Simulation summary

| compound | symmetry | method | atomic volume [Å3/atom] |
|---|---|---|---|
| monoclinic Pb6S2TeSe3 | Cm | r2SCAN | 29.3 |